Computed values

## Al$_2$SiS(110) (I$\bar{4}$2d)
DFT-r2SCAN results
ionization potential: 5.3 eV